Formula & Theory & Remark & Electronic dielectric constant & Static dielectric constant \\
\hline
Si$_{0.58}$Ca$_{0.16}$Ti$_{0.15}$B$_{0.11}$O$_{1.78}$ glass & r2SCAN+rVV10 & a learned potential made the glass; the cells have voids & 2.60 & 6.54 \\
In$_{0.38}$Ga$_{0.33}$Zn$_{0.29}$O$_{x}$ glass & r2SCAN+rVV10 & a learned potential made the glass & 4.15 & 14.9 \\